DFT results

tetragonal MgSiAs2(101) deposited on hexagonal InGaO3(11-20) by r2SCAN+rVV10 with HSE06 band edges => hole barrier from MgSiAs2 into InGaO3 2.38 eV, electron barrier from InGaO3 into MgSiAs2 0.837 eV
tetragonal CaO2(001) on top of tetragonal BaSe3(001) by r2SCAN+rVV10 => ideal work of separation 0.276 J m⁻², closest atomic contact across the interface 3.04 Å, interface dipole (ID) 0.167 eV
cubic Na2Se(111) on top of vacancy-ordered double perovskite Cs2ZrCl6(111) by r2SCAN+rVV10 => ideal work of separation 0.226 J m⁻², closest atomic contact across the interface 2.88 Å, interface dipole (ID) 0.0899 eV
sodalite-type Sr4Al6O12Te by r²SCAN => bulk modulus B0 87 GPa
hexagonal ScAl3C3(10-10) on top of α-Li2O(111) by r2SCAN+rVV10 => ideal work of separation 0.969 J m⁻², closest atomic contact across the interface 1.86 Å, interface dipole (ID) 2.38 eV
hexagonal WC(11-20) on top of orthorhombic MgTi2O5(001), lattice match 2 by r2SCAN+rVV10 => closest atomic contact across the interface 2.00 Å, interface dipole (ID) 0.374 eV
In0.125Al0.75Ga0.125As/Al0.5In0.5P heterostructure on a (001) GaAs substrate by HSE06 + SOC => electron barrier from In0.125Al0.75Ga0.125As into Al0.5In0.5P -0.0865 eV, hole barrier from In0.125Al0.75Ga0.125As into Al0.5In0.5P 0.419 eV, calculated band gap Eg of In0.125Al0.75Ga0.125As 1.87 eV, calculated band gap Eg of Al0.5In0.5P 2.20 eV
hexagonal ScB2(10-11) on top of rhombohedral Ga2O3(10-11), lattice match 3 by r2SCAN+rVV10 (remark: this method failed a lab check: work of separation) => ideal work of separation 2.78 J m⁻²
I4/mmm TaNi2(112) on P-6m2 WC(10-10) by r2SCAN+rVV10 => ideal work of separation 5.35 J m⁻², closest atomic contact across the interface 1.93 Å, contact potential difference (CPD) -1.01 eV
hexagonal CdS(10-10) on top of tetragonal CdAs2(100) by r2SCAN+rVV10 => ideal work of separation 0.493 J m⁻², closest atomic contact across the interface 2.56 Å, interface dipole (ID) 0.00690 eV
I4/mmm Dy2O2Te(101) on P63/mmc WSe2(0001), fit 2 by r2SCAN+rVV10 => ideal work of separation 0.499 J m⁻², closest atomic contact across the interface 3.09 Å, interface dipole (ID) -0.700 eV
zircon-type HfSiO4(101) on top of cubic MgSe2(110) by r2SCAN+rVV10 => ideal work of separation 1.28 J m⁻², closest atomic contact across the interface 1.96 Å, interface dipole (ID) -2.61 eV
scheelite HfGeO4(112) deposited on tetragonal YPO4(100) by r2SCAN+rVV10 with HSE06 band edges => hole barrier from HfGeO4 into YPO4 0.349 eV, electron barrier from YPO4 into HfGeO4 -1.28 eV
RuSi3 on amorphous HfSiO4 by r2SCAN with HSE06 band edges (remark: a learned potential made the glass; doubtful) => p-SBH 4.35 eV
Pa-3 RuSe2(100) on C2/m Ga2O3(100) by r2SCAN+rVV10 with HSE06 band edges => hole barrier from RuSe2 into Ga2O3 1.80 eV, electron barrier from Ga2O3 into RuSe2 -1.14 eV
monoclinic Ti4N [P2/m] by r²SCAN => net magnetization 0.00 μB per atom